Within HSE06+D3, trigonal BrO9Pb2Sb3 (P-3, #147) is found to have an atomic volume of 16.7 Å^3/atom. tetragonal AgCu2NbTe4 (P-42m, #111) was studied in r²SCAN+rVV10, where its ρ equals 6.31 g/cm3, its formation energy ΔEcp relative to the most competing phases equals -3 meV atom⁻¹ and its crystal binding energy relative to isolated atoms equals 3.84 eV per atom.